| Crystal | Case | Method | Remark | C_Q(¹⁷O) [MHz] |
|---|---|---|---|---|
| amorphous phase of InGaZnO₄ (270 K/ps quench) | O atom (bonded to 1 In, 1 Ga and 1 Zn; 3.53 Å from the defect) at interstitial H (charge -1; as H on metal; nearest metals In at 1.9 Å, In at 1.9 Å, Zn at 2.9 Å, Ga at 3.1 Å and Zn at 3.7 Å) | LAK on r²SCAN geometries | such values missed their lab check; a learned potential made the glass; usually not the lowest form at this charge | 5.01 |